compound; space group; case; experiment; theory; result
Pb₂TiSnO₆; Pmm2; +0.75% biaxial strain in the (001) plane; -; SevenNet-l3i5 (machine-learned potential); "elastic strain energy 0.861 meV atom⁻¹; mean in-plane stress σ_∥ (positive = tensile) 1.378 GPa"
tellurium monoiodide; -; nanosheet, -0.75% biaxial strain in its plane; -; GGA-PBEsol; "hole conductivity effective mass (directional harmonic mean) 1.065 m₀; elastic strain energy 0.505 meV atom⁻¹; mean in-plane stress (σ_xx + σ_yy)/2 (negative in compression) -0.194 N/m"
w-aluminum nitride; -; -4.5% uniaxial strain along [11-20]; unstrained AlN (P63mc): band gap 6.1 eV; PBE+D3(BJ); theoretical bandgap energy 4.1 eV
ScBN2; P4/mmm; -; -; GGA-PBE; atomic volume 9 A^3/atom